DFT results

CaCu5-type YCo₅, Cu replacing Co (6-fold site), 10% Cu / LDA / near-Fermi-level density of states (DOS, window half-width ≈ 0.4 eV) 1.409 states/eV per atom / electron spin polarization in an energy window around E_F -55.22 % / M_tot per cell 11.39 μ_B / maximum local spin moment 1.387 μ_B
Ni6AuIn3Sn2 in Pmm2 / r2SCAN / unit cell dimension a 4.327 Å / b-axis lattice constant 5.198 Å / unit-cell parameter c 8.967 Å
Zr₃Ge₃N₈ in Imm2, no. 44, neutral N vacancy defect (next to 3 Ge and 1 Zr), 28-atom cell / HSE06 / theoretical widest gap in the density of states around E_F 0.236 eV / theoretical energy of the lowest unoccupied state relative to the highest occupied state 0.000 eV
Zr₂Si in I4/mcm, no. 140, Na replacing Si, 12.5% Na / MS-PBEl / near-Fermi-level density of states (DOS, window half-width ≈ 0.4 eV) 0.638 states/eV per atom